Calculated properties

- CaDy2Te4 in P2/m, #10: r2SCAN G-modulus 24 GPa, Young's modulus of elasticity 58 GPa
- Ca2HgZnTe4 in I-42m: HSE06 calculated E_g (direct) 1.80 eV
- Y4MgGa12 in Im-3m: r2SCAN+rVV10 E_f -0.55 eV/atom
- BiScO4 in P2/c, #13: r2SCAN ρ 6.97 g/cm3, formation energy ΔE_cp relative to the most competing phases 25 meV per atom, cohesive energy 5.06 eV/atom
- β-FeSi2, spin polarization neglected: r2SCAN+rVV10 E_f -0.31 eV/atom [measured: FeSi2 (Cmce): formation enthalpy = -18.6 kcal/mol (298 K)]
- RhTe in P6_3/mmc, #194, (10-11) slab: r2SCAN+rVV10 work function Φ 4.71 eV
- NaNdO2 in I4_1/amd, #141, (100) slab: r2SCAN surface energy γ 0.76 J/m^2
- Gd2PdAl6Si4 in R-3m: r2SCAN ΔE for the lowest-energy site swap of two unlike atoms 1.33 eV
- Ti3Si in P4_2/n, #86, (120) slab: r2SCAN work function Φ 3.92 eV
- Ta2N3 in P2_1/m, #11: OFR2 (remark: the magnetic order is undecided) largest atom-resolved magnetic moment 0.06 Bohr magnetons, μ_0M 0.04 T, abs((N_↑ − N_↓)/(N_↑ + N_↓)) at E_F 35 %, lowest energy among non-FM spin configurations, referenced to FM 2 meV per magnetic atom
- MnAl15W8O48 in C2, #5: HSE06 volume per atom 9.3 Å³/atom
- CaGeSe2 in Pm, #6: r2SCAN+rVV10 E_f -1.25 eV/atom